## HfN in P63/mmc, No. 194, optimized from the NiAs prototype
GGA-PBE results
remark: doubtful: it includes the strain energy of another functional's geometry
enthalpy of formation: -1.31 eV atom⁻¹
lab value: HfN (cubic, Fm-3m): formation enthalpy = -369 kJ/mol (298 K)